Relaxed structures from a DFT study of Ar at the Σ9 (221)[1-10] symmetric tilt grain boundary in bcc Mo

They can include metastable forms and reference structures, such as a clean host or a free molecule. Learned potentials proposed many of the starting structures, and made any amorphous part.

A periodic cell (1 Ar and 143 Mo atoms), relaxed in r2SCAN with the first 21 atoms held:
144
Lattice="6.6838 6.6838 0 -6.6838 6.6838 0 0 0 25.7116" pbc="T T T"
Mo -2.228 5.874 0.525
Mo 2.228 5.874 0.525
Mo 0 12.558 0.525
Mo 0 4.36 0.55
Mo -2.228 11.044 0.55
Mo 2.228 11.044 0.55
Mo -2.228 2.847 0.97
Mo 2.228 2.847 0.97
Mo 0 9.531 0.97
Mo 0 1.44 1.784
Mo -2.228 8.124 1.784
Mo 2.228 8.124 1.784
Mo -2.228 5.255 23.908
Mo 2.228 5.255 23.908
Mo 0 11.939 23.908
Mo -4.456 6.87 24.622
Mo 0 6.87 24.622
Mo 4.456 6.87 24.622
Mo 0 1.664 24.924
Mo -2.228 8.348 24.924
Mo 2.228 8.348 24.924
Mo -4.455 6.616 2.27
Mo -0.001 6.617 2.268
Mo 4.455 6.617 2.268
Mo -2.227 5.052 2.829
Mo 2.228 5.053 2.831
Mo -0.001 11.737 2.83
Mo 0 3.607 3.239
Mo -2.228 10.291 3.238
Mo 2.228 10.291 3.239
Mo -4.456 8.813 3.792
Mo 0 8.813 3.792
Mo 4.456 8.813 3.793
Mo -0.002 0.66 4.351
Mo -2.227 7.344 4.352
Mo 2.227 7.345 4.351
Mo -4.456 5.843 4.853
Mo 0 5.843 4.858
Mo 4.455 5.843 4.857
Mo -2.229 4.353 5.375
Mo 2.227 4.358 5.373
Mo -0.001 11.038 5.376
Mo 0.001 2.873 5.899
Mo -2.228 9.557 5.899
Mo 2.228 9.555 5.898
Mo -4.457 8.075 6.416
Mo 0.001 8.073 6.417
Mo 4.453 8.072 6.417
Mo -2.226 6.586 6.945
Mo -0.002 13.27 6.945
Mo 2.228 6.588 6.954
Mo -4.456 5.1 7.48
Mo 0.006 5.102 7.475
Mo 4.45 5.102 7.477
Mo -2.22 3.61 7.981
Mo 2.228 3.616 7.986
Mo -0.009 10.294 7.981
Mo -0.002 2.137 8.509
Mo -2.228 8.822 8.509
Mo 2.227 8.819 8.514
Mo -4.456 7.343 9.021
Mo -0.006 7.327 9.042
Mo 4.461 7.327 9.043
Mo -2.217 5.842 9.553
Mo 2.227 5.855 9.573
Mo -0.011 12.525 9.554
Mo 2.228 11.067 10.043
Mo 0.01 4.377 10.114
Mo -2.238 11.06 10.115
Mo -2.229 2.874 10.612
Mo 2.227 2.911 10.611
Mo -0.001 9.559 10.612
Mo 0.003 1.474 11.04
Mo 2.228 8.117 11.036
Mo -2.229 8.157 11.039
Mo -4.456 6.655 11.558
Mo -0.028 6.525 11.698
Mo 4.483 6.525 11.699
Mo -2.185 5.078 12.021
Mo -0.043 11.763 12.021
Mo 2.227 5.062 12.063
Mo 0.061 0.752 13.373
Mo 2.228 2.325 13.404
Mo -2.292 7.437 13.374
Mo 2.228 7.386 13.393
Mo -0.071 8.836 13.391
Mo 4.525 8.837 13.392
Ar 2.227 10.762 13.37
Mo -0.006 3.783 13.907
Mo -2.225 10.47 13.909
Mo -2.157 5.219 14.738
Mo 2.227 5.188 14.681
Mo -0.075 11.902 14.737
Mo -0.032 6.728 15.142
Mo 4.486 6.73 15.143
Mo -4.457 6.773 15.228
Mo 0.016 1.616 15.711
Mo -2.246 8.299 15.711
Mo 2.226 8.282 15.726
Mo -2.232 3.036 16.163
Mo 2.227 3.055 16.157
Mo 0.002 9.719 16.163
Mo -4.457 4.549 16.729
Mo 0.02 4.538 16.699
Mo 4.435 4.538 16.698
Mo 2.226 6.029 17.226
Mo -2.22 6.005 17.262
Mo -0.011 12.689 17.262
Mo -4.457 7.521 17.769
Mo -0.014 7.51 17.758
Mo 4.468 7.51 17.758
Mo -0.002 2.321 18.274
Mo -2.229 9.005 18.273
Mo 2.227 9 18.278
Mo -2.218 3.806 18.804
Mo 2.228 3.805 18.81
Mo -0.012 10.49 18.804
Mo -4.457 5.288 19.311
Mo 0.01 5.293 19.318
Mo 4.443 5.293 19.318
Mo 2.228 6.791 19.849
Mo -0.002 0.101 19.857
Mo -2.228 6.785 19.857
Mo -4.456 8.269 20.375
Mo -0.001 8.268 20.377
Mo 4.456 8.269 20.377
Mo -0.003 3.083 20.892
Mo -2.227 9.767 20.892
Mo 2.227 9.767 20.885
Mo -2.23 4.56 21.4
Mo 2.227 4.559 21.407
Mo 0.001 11.244 21.401
Mo 0 6.062 21.95
Mo 4.455 6.062 21.95
Mo -4.456 6.061 21.956
Mo -0.001 0.856 22.457
Mo -2.229 7.54 22.457
Mo 2.227 7.539 22.456
Mo -2.231 2.338 23.026
Mo 2.227 2.341 23.025
Mo 0.002 9.023 23.026
Mo -0.002 3.824 23.506
Mo -2.228 10.508 23.504
Mo 2.228 10.507 23.503

A periodic cell (1 Ar and 143 Mo atoms), relaxed in r2SCAN with the first 21 atoms held:
144
Lattice="6.6838 6.6838 0 -6.6838 6.6838 0 0 0 25.7116" pbc="T T T"
Mo -2.228 5.874 0.525
Mo 2.228 5.874 0.525
Mo 0 12.558 0.525
Mo 0 4.36 0.55
Mo -2.228 11.044 0.55
Mo 2.228 11.044 0.55
Mo -2.228 2.847 0.97
Mo 2.228 2.847 0.97
Mo 0 9.531 0.97
Mo 0 1.44 1.784
Mo -2.228 8.124 1.784
Mo 2.228 8.124 1.784
Mo -2.228 5.255 23.908
Mo 2.228 5.255 23.908
Mo 0 11.939 23.908
Mo -4.456 6.87 24.622
Mo 0 6.87 24.622
Mo 4.456 6.87 24.622
Mo 0 1.664 24.924
Mo -2.228 8.348 24.924
Mo 2.228 8.348 24.924
Mo -4.457 6.555 2.25
Mo 0.002 6.555 2.259
Mo 4.454 6.553 2.26
Mo -2.228 4.968 2.825
Mo 2.228 4.964 2.82
Mo 0.001 11.652 2.825
Mo -0.004 3.522 3.248
Mo -2.226 10.207 3.249
Mo 2.227 10.205 3.254
Mo -4.456 8.691 3.8
Mo -0.001 8.693 3.801
Mo 4.456 8.694 3.8
Mo -0.002 0.52 4.352
Mo -2.226 7.204 4.351
Mo 2.228 7.209 4.359
Mo -4.455 5.679 4.869
Mo 0.014 5.686 4.865
Mo 4.444 5.685 4.865
Mo -2.218 4.176 5.369
Mo 2.228 4.176 5.362
Mo -0.008 10.86 5.369
Mo 0 2.682 5.912
Mo -2.227 9.366 5.912
Mo 2.229 9.36 5.916
Mo -4.456 7.872 6.406
Mo -0.008 7.86 6.426
Mo 4.464 7.861 6.427
Mo -2.218 6.338 6.918
Mo -0.008 13.021 6.918
Mo 2.23 6.361 6.964
Mo 0.022 4.85 7.475
Mo 4.436 4.849 7.474
Mo -4.454 4.867 7.462
Mo -2.225 3.328 8.027
Mo 2.23 3.344 8.032
Mo 0 10.012 8.025
Mo 0.017 1.886 8.478
Mo -2.243 8.57 8.477
Mo 2.228 8.574 8.48
Mo -4.455 7.046 8.959
Mo -0.029 6.982 9.04
Mo 4.486 6.98 9.04
Mo 2.229 5.447 9.542
Mo -2.161 5.473 9.461
Mo -0.063 12.156 9.461
Mo -0.003 3.994 10.261
Mo -2.223 10.678 10.261
Mo 0.062 0.915 10.816
Mo -2.129 2.315 10.796
Mo 2.228 2.485 10.754
Mo -2.291 7.602 10.817
Mo 2.227 7.581 10.793
Mo -0.099 9.001 10.797
Ar 2.229 10.883 10.84
Mo -2.182 4.997 12.146
Mo 2.231 4.969 12.106
Mo -0.041 11.682 12.146
Mo -0.032 6.389 12.382
Mo 4.487 6.388 12.383
Mo -4.454 6.56 12.586
Mo -0.005 1.323 13.188
Mo -2.217 8.006 13.189
Mo 2.232 7.968 13.18
Mo -2.236 2.713 13.596
Mo 2.231 2.743 13.607
Mo 0.015 9.396 13.595
Mo 0.007 4.194 14.026
Mo -2.231 10.877 14.027
Mo 2.23 10.871 14.129
Mo -2.212 5.645 14.618
Mo 2.23 5.657 14.602
Mo -0.013 12.329 14.618
Mo 0.003 7.103 15.133
Mo 4.458 7.103 15.133
Mo -4.454 7.116 15.158
Mo 0 1.894 15.694
Mo -2.222 8.578 15.694
Mo 2.231 8.576 15.691
Mo -2.216 3.358 16.194
Mo 2.23 3.368 16.182
Mo -0.007 10.042 16.194
Mo -4.454 4.835 16.696
Mo 0.007 4.835 16.696
Mo 4.453 4.835 16.697
Mo -2.224 6.302 17.236
Mo 2.23 6.304 17.225
Mo -0.001 12.985 17.235
Mo -4.454 7.768 17.769
Mo 0.003 7.765 17.765
Mo 4.457 7.765 17.765
Mo 0.003 2.559 18.286
Mo -2.229 9.242 18.286
Mo 2.229 9.24 18.286
Mo -2.226 4.027 18.797
Mo 2.23 4.032 18.8
Mo 0.002 10.711 18.798
Mo -4.455 5.498 19.325
Mo 0.002 5.498 19.321
Mo 4.455 5.498 19.32
Mo -0.001 0.279 19.855
Mo -2.224 6.963 19.856
Mo 2.229 6.966 19.854
Mo -4.455 8.43 20.381
Mo 0 8.429 20.381
Mo 4.458 8.43 20.38
Mo 0.001 3.222 20.892
Mo -2.226 9.906 20.892
Mo 2.229 9.906 20.893
Mo -2.226 4.683 21.399
Mo 2.228 4.683 21.398
Mo -0.002 11.367 21.399
Mo -4.456 6.158 21.95
Mo 0.001 6.158 21.951
Mo 4.456 6.158 21.951
Mo 0.001 0.937 22.462
Mo -2.228 7.62 22.462
Mo 2.229 7.62 22.462
Mo -2.227 2.401 23.028
Mo 2.229 2.402 23.029
Mo 0.001 9.086 23.029
Mo 0 3.868 23.502
Mo -2.229 10.551 23.502
Mo 2.228 10.551 23.501

A periodic cell (1 Ar and 143 Mo atoms), relaxed in r2SCAN with the first 21 atoms held:
144
Lattice="6.6838 6.6838 0 -6.6838 6.6838 0 0 0 25.7116" pbc="T T T"
Mo -2.228 5.874 0.525
Mo 2.228 5.874 0.525
Mo 0 12.558 0.525
Mo 0 4.36 0.55
Mo -2.228 11.044 0.55
Mo 2.228 11.044 0.55
Mo -2.228 2.847 0.97
Mo 2.228 2.847 0.97
Mo 0 9.531 0.97
Mo 0 1.44 1.784
Mo -2.228 8.124 1.784
Mo 2.228 8.124 1.784
Mo -2.228 5.255 23.908
Mo 2.228 5.255 23.908
Mo 0 11.939 23.908
Mo -4.456 6.87 24.622
Mo 0 6.87 24.622
Mo 4.456 6.87 24.622
Mo 0 1.664 24.924
Mo -2.228 8.348 24.924
Mo 2.228 8.348 24.924
Mo -4.456 6.603 2.277
Mo 0.003 6.605 2.271
Mo 4.455 6.604 2.272
Mo -2.229 5.034 2.835
Mo 2.227 5.031 2.832
Mo 0 11.718 2.834
Mo -2.229 10.272 3.25
Mo 2.227 10.269 3.242
Mo 0 3.588 3.25
Mo -4.456 8.784 3.797
Mo 0.002 8.786 3.807
Mo 4.455 8.787 3.807
Mo -0.004 0.626 4.36
Mo -2.226 7.31 4.36
Mo 2.227 7.309 4.368
Mo -4.457 5.801 4.872
Mo -0.001 5.803 4.87
Mo 4.455 5.803 4.869
Mo -2.23 4.31 5.383
Mo 2.227 4.318 5.389
Mo -0.001 10.994 5.384
Mo 0.013 2.827 5.916
Mo -2.242 9.51 5.916
Mo 2.228 9.499 5.929
Mo -4.457 8.017 6.423
Mo -0.011 8.019 6.43
Mo 4.466 8.019 6.429
Mo -2.222 6.524 6.971
Mo 2.227 6.52 6.973
Mo -0.008 13.21 6.971
Mo -0.007 5.042 7.493
Mo 4.463 5.043 7.493
Mo -4.456 5.056 7.492
Mo -2.215 3.534 8.003
Mo 2.227 3.582 8.034
Mo -0.014 10.219 8.002
Mo 0.012 2.07 8.505
Mo -2.243 8.755 8.504
Mo 2.227 8.752 8.456
Mo 0.002 7.213 9.065
Mo 4.451 7.211 9.066
Mo -4.457 7.261 9.061
Mo -2.215 5.781 9.599
Mo 2.226 5.788 9.604
Mo -0.014 12.464 9.598
Mo 2.227 11.089 10.049
Mo -0.019 4.274 10.183
Mo -2.209 10.959 10.183
Mo -2.156 2.765 10.58
Mo 2.226 2.764 10.587
Mo -0.076 9.449 10.578
Mo -0.011 1.377 11.01
Mo -2.221 8.065 11.01
Ar 2.224 8.593 11.184
Mo -4.455 6.466 11.822
Mo 2.229 4.85 12.029
Mo -2.293 4.902 12.081
Mo 0.067 11.586 12.082
Mo -0.054 6.225 12.191
Mo 4.513 6.228 12.184
Mo 2.235 7.54 13.299
Mo 0.007 0.853 13.361
Mo 2.231 2.365 13.439
Mo -2.226 7.537 13.359
Mo -2.195 2.409 13.518
Mo -0.027 9.093 13.519
Mo -0.01 3.89 13.884
Mo -2.215 10.574 13.882
Mo 2.229 10.568 13.983
Mo -2.218 5.332 14.648
Mo 2.229 5.336 14.584
Mo -0.007 12.016 14.648
Mo 0.014 6.814 15.145
Mo 4.446 6.812 15.145
Mo -4.453 6.809 15.151
Mo 0.009 1.67 15.701
Mo 2.229 8.348 15.663
Mo -2.235 8.354 15.699
Mo -2.216 3.127 16.132
Mo 2.229 3.127 16.109
Mo -0.008 9.811 16.132
Mo -4.455 4.603 16.678
Mo 0.013 4.609 16.671
Mo 4.446 4.609 16.671
Mo -2.223 6.078 17.235
Mo 2.228 6.077 17.218
Mo -0.003 12.762 17.235
Mo -4.455 7.573 17.746
Mo 0.008 7.578 17.74
Mo 4.449 7.578 17.741
Mo 0.003 2.378 18.261
Mo -2.23 9.062 18.261
Mo 2.228 9.064 18.264
Mo -2.224 3.862 18.788
Mo 2.229 3.862 18.785
Mo -0.003 10.546 18.788
Mo -4.456 5.344 19.308
Mo 0.002 5.34 19.305
Mo 4.453 5.341 19.305
Mo 0 0.148 19.841
Mo -2.228 6.831 19.841
Mo 2.228 6.83 19.841
Mo -4.455 8.31 20.366
Mo -0.001 8.306 20.364
Mo 4.457 8.307 20.364
Mo 0.002 3.117 20.879
Mo -2.229 9.801 20.878
Mo 2.228 9.8 20.875
Mo -2.227 4.587 21.393
Mo 2.228 4.59 21.392
Mo -0.002 11.271 21.393
Mo -4.456 6.082 21.94
Mo 0 6.084 21.941
Mo 4.456 6.085 21.941
Mo 0 0.874 22.453
Mo -2.228 7.558 22.453
Mo 2.228 7.559 22.452
Mo -2.228 2.354 23.012
Mo 2.228 2.353 23.014
Mo 0 9.038 23.012
Mo -0.001 3.833 23.498
Mo -2.229 10.518 23.497
Mo 2.228 10.518 23.498

A periodic cell (1 Ar and 143 Mo atoms), relaxed in r2SCAN with the first 21 atoms held:
144
Lattice="6.6838 6.6838 0 -6.6838 6.6838 0 0 0 25.7116" pbc="T T T"
Mo -2.228 5.874 0.525
Mo 2.228 5.874 0.525
Mo 0 12.558 0.525
Mo 0 4.36 0.55
Mo -2.228 11.044 0.55
Mo 2.228 11.044 0.55
Mo -2.228 2.847 0.97
Mo 2.228 2.847 0.97
Mo 0 9.531 0.97
Mo 0 1.44 1.784
Mo -2.228 8.124 1.784
Mo 2.228 8.124 1.784
Mo -2.228 5.255 23.908
Mo 2.228 5.255 23.908
Mo 0 11.939 23.908
Mo -4.456 6.87 24.622
Mo 0 6.87 24.622
Mo 4.456 6.87 24.622
Mo 0 1.664 24.924
Mo -2.228 8.348 24.924
Mo 2.228 8.348 24.924
Mo -4.455 6.591 2.274
Mo 0.001 6.591 2.271
Mo 4.457 6.591 2.271
Mo -2.227 5.019 2.831
Mo 2.228 5.019 2.831
Mo 0 11.703 2.831
Mo 0 3.574 3.248
Mo -2.228 10.257 3.248
Mo 2.228 10.256 3.249
Mo -4.455 8.765 3.802
Mo 0 8.765 3.8
Mo 4.458 8.766 3.8
Mo 0.001 0.607 4.362
Mo -2.227 7.29 4.361
Mo 2.227 7.292 4.357
Mo -4.456 5.782 4.868
Mo -0.001 5.782 4.87
Mo 4.458 5.782 4.869
Mo -2.229 4.286 5.381
Mo 2.228 4.284 5.38
Mo 0.001 10.97 5.381
Mo -0.001 2.796 5.912
Mo -2.226 9.48 5.912
Mo 2.228 9.481 5.908
Mo -4.455 7.992 6.435
Mo 0.001 7.991 6.431
Mo 4.455 7.991 6.431
Mo -2.231 6.491 6.965
Mo 2.229 6.485 6.96
Mo 0.004 13.175 6.965
Mo -4.454 5.001 7.502
Mo -0.002 5.003 7.487
Mo 4.462 5.003 7.488
Mo -2.229 3.508 8.014
Mo 2.229 3.501 8.009
Mo 0.002 10.192 8.015
Mo -0.002 2.027 8.512
Mo -2.225 8.712 8.512
Mo 2.229 8.706 8.507
Mo -4.456 7.199 9.068
Mo -0.011 7.19 9.054
Mo 4.47 7.19 9.055
Mo -2.228 5.733 9.59
Mo 2.228 5.696 9.563
Mo 0.003 12.416 9.59
Mo -0.011 4.247 10.172
Mo -2.215 10.931 10.174
Mo 2.229 10.902 10.167
Mo -2.236 2.736 10.598
Mo 2.229 2.768 10.598
Mo 0.009 9.419 10.6
Mo 2.229 7.806 10.899
Mo -0.002 1.342 11.002
Mo -2.223 8.026 11.002
Mo -4.454 6.425 11.773
Mo -0.014 6.341 11.882
Mo 4.475 6.346 11.878
Mo -2.235 4.942 12.078
Mo 2.228 4.921 12.089
Mo 0.011 11.628 12.079
Ar 2.231 8.624 13.105
Mo 0.044 0.893 13.367
Mo 2.231 2.404 13.429
Mo -2.266 7.575 13.368
Mo -1.984 2.442 13.47
Mo -0.238 9.125 13.475
Mo 0.024 3.931 13.891
Mo -2.249 10.615 13.89
Mo 2.227 10.892 14.149
Mo 2.229 5.478 14.568
Mo -2.202 5.372 14.669
Mo -0.027 12.057 14.67
Mo 0.023 6.846 15.133
Mo 4.435 6.848 15.135
Mo -4.454 6.894 15.184
Mo 0.027 1.714 15.721
Mo -2.254 8.399 15.721
Mo 2.228 8.356 15.687
Mo -2.205 3.154 16.135
Mo 2.229 3.207 16.102
Mo -0.021 9.837 16.136
Mo -4.456 4.644 16.691
Mo 0.012 4.652 16.677
Mo 4.445 4.652 16.678
Mo -2.215 6.121 17.245
Mo 2.227 6.114 17.209
Mo -0.014 12.805 17.245
Mo -0.001 7.61 17.742
Mo 4.457 7.61 17.742
Mo -4.456 7.605 17.773
Mo 2.228 9.079 18.239
Mo 0.012 2.415 18.265
Mo -2.24 9.099 18.265
Mo -2.226 3.889 18.787
Mo 2.228 3.897 18.786
Mo -0.001 10.572 18.788
Mo -4.456 5.363 19.316
Mo 0.003 5.37 19.309
Mo 4.451 5.37 19.308
Mo -0.005 0.171 19.848
Mo -2.224 6.855 19.848
Mo 2.228 6.854 19.834
Mo -4.455 8.333 20.375
Mo 0.003 8.332 20.359
Mo 4.454 8.333 20.359
Mo 0 3.138 20.881
Mo -2.228 9.821 20.88
Mo 2.228 9.818 20.885
Mo -2.227 4.606 21.397
Mo 2.227 4.608 21.395
Mo -0.002 11.289 21.396
Mo -4.457 6.098 21.94
Mo 0.003 6.1 21.945
Mo 4.453 6.101 21.944
Mo -0.002 0.887 22.455
Mo -2.226 7.571 22.455
Mo 2.228 7.572 22.451
Mo -2.227 2.361 23.021
Mo 2.228 2.362 23.018
Mo -0.001 9.046 23.02
Mo 0 3.841 23.499
Mo -2.23 10.525 23.499
Mo 2.227 10.523 23.497

A periodic cell (1 Ar and 143 Mo atoms), relaxed in r2SCAN with the first 21 atoms held:
144
Lattice="6.6838 6.6838 0 -6.6838 6.6838 0 0 0 25.7116" pbc="T T T"
Mo -2.228 5.874 0.525
Mo 2.228 5.874 0.525
Mo 0 12.558 0.525
Mo 0 4.36 0.55
Mo -2.228 11.044 0.55
Mo 2.228 11.044 0.55
Mo -2.228 2.847 0.97
Mo 2.228 2.847 0.97
Mo 0 9.531 0.97
Mo 0 1.44 1.784
Mo -2.228 8.124 1.784
Mo 2.228 8.124 1.784
Mo -2.228 5.255 23.908
Mo 2.228 5.255 23.908
Mo 0 11.939 23.908
Mo -4.456 6.87 24.622
Mo 0 6.87 24.622
Mo 4.456 6.87 24.622
Mo 0 1.664 24.924
Mo -2.228 8.348 24.924
Mo 2.228 8.348 24.924
Mo -4.459 6.615 2.269
Mo -0.002 6.612 2.272
Mo 4.453 6.612 2.272
Mo -2.235 5.048 2.836
Mo 2.222 5.047 2.834
Mo -0.004 11.733 2.836
Mo -0.004 3.6 3.243
Mo -2.235 10.285 3.243
Mo 2.223 10.285 3.243
Mo -4.462 8.804 3.799
Mo -0.008 8.804 3.799
Mo 4.454 8.803 3.8
Mo -0.009 0.65 4.359
Mo -2.235 7.335 4.357
Mo 2.221 7.336 4.359
Mo -4.464 5.833 4.869
Mo -0.009 5.832 4.865
Mo 4.448 5.831 4.864
Mo -2.235 4.34 5.378
Mo 2.219 4.344 5.382
Mo -0.012 11.024 5.377
Mo -0.007 2.858 5.916
Mo -2.241 9.543 5.912
Mo 2.218 9.542 5.901
Mo -4.468 8.059 6.427
Mo -0.011 8.057 6.429
Mo 4.446 8.06 6.431
Mo -2.24 6.571 6.959
Mo 2.219 6.567 6.956
Mo -0.012 13.253 6.96
Mo -4.475 5.09 7.482
Mo -0.016 5.079 7.483
Mo 4.454 5.087 7.485
Mo -2.245 3.592 7.999
Mo 2.215 3.598 8.005
Mo -0.012 10.28 8
Mo -0.001 2.11 8.525
Mo -2.253 8.801 8.515
Mo 2.212 8.797 8.519
Mo -4.482 7.307 9.061
Mo -0.009 7.304 9.051
Mo 4.445 7.307 9.06
Mo -2.241 5.819 9.562
Mo 2.213 5.808 9.562
Mo -0.022 12.514 9.599
Mo -0.017 4.336 10.122
Mo -2.246 11.022 10.118
Mo 2.202 11.033 10.096
Mo -2.204 2.835 10.605
Mo 2.205 2.862 10.639
Mo -0.052 9.543 10.619
Mo -2.24 8.119 11.04
Mo -0.024 1.431 11.127
Mo 2.217 8.096 11.056
Mo -0.011 6.519 11.703
Mo 4.421 6.486 11.717
Mo -4.477 6.555 11.69
Mo -2.24 5.034 12.068
Mo 2.203 5.04 12.058
Mo -0.116 11.687 12.135
Mo 2.289 10.261 12.585
Mo -0.089 8.78 13.303
Mo -2.186 2.25 13.383
Mo 2.221 2.308 13.391
Mo -2.297 7.382 13.374
Mo 2.241 7.396 13.435
Mo -0.032 0.683 13.461
Mo -0.003 3.773 13.849
Mo -2.263 10.44 13.771
Ar 1.027 11.427 14.462
Mo -2.216 5.178 14.695
Mo 2.225 5.171 14.652
Mo -0.019 6.702 15.115
Mo 4.486 6.701 15.073
Mo -4.417 6.878 15.25
Mo 0.008 1.642 15.726
Mo -2.226 8.31 15.696
Mo 2.231 8.306 15.723
Mo -2.222 3.048 16.14
Mo 2.245 3.089 16.15
Mo -0.037 9.736 16.178
Mo 4.495 4.567 16.624
Mo 0.013 4.555 16.684
Mo -4.404 4.562 16.823
Mo 2.244 6.048 17.211
Mo -2.199 6.03 17.254
Mo -0.008 12.737 17.252
Mo 0 7.539 17.728
Mo 4.473 7.527 17.735
Mo -4.441 7.557 17.771
Mo 0.009 2.347 18.266
Mo -2.223 9.029 18.267
Mo 2.243 9.01 18.276
Mo -2.208 3.82 18.807
Mo 2.249 3.833 18.783
Mo -0.006 10.507 18.788
Mo -4.446 5.307 19.318
Mo 0.019 5.306 19.315
Mo 4.454 5.308 19.303
Mo 0.004 0.111 19.834
Mo -2.213 6.804 19.847
Mo 2.233 6.803 19.834
Mo -4.45 8.285 20.371
Mo 0.007 8.285 20.363
Mo 4.467 8.279 20.366
Mo 0.01 3.094 20.882
Mo -2.223 9.78 20.883
Mo 2.234 9.775 20.882
Mo -2.226 4.57 21.4
Mo 2.237 4.571 21.401
Mo 0.005 11.254 21.393
Mo 0.006 6.069 21.944
Mo 4.46 6.07 21.939
Mo -4.455 6.072 21.951
Mo 0.003 0.863 22.456
Mo -2.222 7.548 22.455
Mo 2.232 7.546 22.452
Mo -2.225 2.343 23.019
Mo 2.229 2.346 23.021
Mo 0.004 9.027 23.018
Mo 0.001 3.829 23.5
Mo -2.225 10.513 23.501
Mo 2.227 10.51 23.504

A periodic cell (1 Ar and 144 Mo atoms), relaxed in r2SCAN with the first 21 atoms held:
145
Lattice="6.6838 6.6838 0 -6.6838 6.6838 0 0 0 25.7116" pbc="T T T"
Mo -2.228 5.874 0.525
Mo 2.228 5.874 0.525
Mo 0 12.558 0.525
Mo 0 4.36 0.55
Mo -2.228 11.044 0.55
Mo 2.228 11.044 0.55
Mo -2.228 2.847 0.97
Mo 2.228 2.847 0.97
Mo 0 9.531 0.97
Mo 0 1.44 1.784
Mo -2.228 8.124 1.784
Mo 2.228 8.124 1.784
Mo -2.228 5.255 23.908
Mo 2.228 5.255 23.908
Mo 0 11.939 23.908
Mo -4.456 6.87 24.622
Mo 0 6.87 24.622
Mo 4.456 6.87 24.622
Mo 0 1.664 24.924
Mo -2.228 8.348 24.924
Mo 2.228 8.348 24.924
Mo -4.457 6.613 2.257
Mo 0.001 6.615 2.254
Mo 4.457 6.612 2.257
Mo -2.227 5.049 2.824
Mo 2.226 5.049 2.825
Mo 0 11.731 2.825
Mo 0 3.602 3.228
Mo -2.225 10.287 3.23
Mo 2.225 10.287 3.23
Mo -4.453 8.806 3.782
Mo 0 8.806 3.78
Mo 4.453 8.806 3.782
Mo -0.001 0.652 4.34
Mo -2.231 7.335 4.337
Mo 2.231 7.335 4.338
Mo -4.456 5.833 4.843
Mo -0.001 5.834 4.843
Mo 4.455 5.832 4.843
Mo -2.233 4.34 5.352
Mo 2.231 4.339 5.352
Mo -0.001 11.031 5.361
Mo -0.001 2.858 5.871
Mo -2.22 9.545 5.886
Mo 2.22 9.545 5.886
Mo -4.454 8.057 6.401
Mo -0.001 8.064 6.391
Mo 4.453 8.057 6.401
Mo -2.231 6.575 6.926
Mo 2.231 6.575 6.926
Mo -0.001 13.249 6.93
Mo 0.001 5.096 7.431
Mo -4.453 5.083 7.457
Mo 4.454 5.082 7.457
Mo -2.236 3.594 7.956
Mo 2.235 3.594 7.956
Mo 0.001 10.288 7.979
Mo -0.001 2.107 8.464
Mo -2.209 8.799 8.481
Mo 2.208 8.799 8.482
Mo -4.459 7.304 9.021
Mo -0.001 7.315 9.015
Mo 4.458 7.304 9.02
Mo -2.243 5.833 9.532
Mo 2.243 5.833 9.532
Mo -0.001 12.49 9.543
Mo 0 4.353 9.964
Mo -2.225 11.033 10.101
Mo 2.224 11.033 10.103
Mo -2.282 2.838 10.546
Mo 2.281 2.838 10.546
Mo -0.002 9.558 10.608
Mo 0 1.37 10.991
Mo -2.233 8.128 11.028
Mo 2.233 8.128 11.028
Mo -0.001 6.561 11.611
Mo -4.457 6.514 11.71
Mo 4.456 6.516 11.709
Mo -2.245 5.053 12.02
Mo 2.243 5.054 12.019
Mo -0.001 11.736 12.048
Mo 0 3.528 12.315
Mo -0.001 0.801 13.422
Mo -2.172 7.449 13.379
Mo 2.172 7.447 13.379
Mo -4.385 8.92 13.364
Mo 4.384 8.918 13.366
Mo 0.001 8.993 13.352
Mo -2.209 10.502 13.868
Mo 2.208 10.503 13.871
Ar -0.002 4.647 14.369
Mo -2.424 5.219 14.717
Mo 2.424 5.217 14.718
Mo 0 11.911 14.655
Mo -4.462 6.752 15.151
Mo 4.46 6.751 15.151
Mo 0.001 6.957 15.322
Mo -2.217 8.319 15.721
Mo 2.216 8.319 15.721
Mo -0.001 1.641 15.755
Mo -2.27 3.031 16.195
Mo 2.271 3.031 16.195
Mo 0 9.796 16.156
Mo -4.493 4.562 16.725
Mo 4.494 4.56 16.725
Mo 0 4.537 16.84
Mo -0.001 12.745 17.244
Mo -2.25 6.031 17.287
Mo 2.248 6.031 17.287
Mo -4.445 7.532 17.775
Mo 0 7.549 17.797
Mo 4.444 7.532 17.775
Mo -0.001 2.328 18.311
Mo -2.223 9.028 18.293
Mo 2.222 9.029 18.293
Mo -2.245 3.822 18.83
Mo 2.246 3.822 18.83
Mo 0 10.506 18.828
Mo -4.471 5.308 19.338
Mo -0.001 5.306 19.348
Mo 4.468 5.309 19.338
Mo 0 0.12 19.863
Mo -2.231 6.802 19.87
Mo 2.23 6.802 19.87
Mo -4.452 8.283 20.392
Mo 0 8.287 20.4
Mo 4.452 8.283 20.392
Mo 0 3.093 20.901
Mo -2.228 9.78 20.904
Mo 2.227 9.78 20.903
Mo -2.23 4.571 21.415
Mo 2.229 4.571 21.415
Mo -0.001 11.256 21.419
Mo -4.458 6.072 21.961
Mo -0.001 6.07 21.969
Mo 4.457 6.072 21.961
Mo 0 0.864 22.465
Mo -2.229 7.548 22.468
Mo 2.229 7.548 22.468
Mo -2.227 2.347 23.034
Mo 2.225 2.347 23.034
Mo -0.001 9.032 23.031
Mo 0 3.827 23.514
Mo -2.229 10.512 23.515
Mo 2.227 10.512 23.513
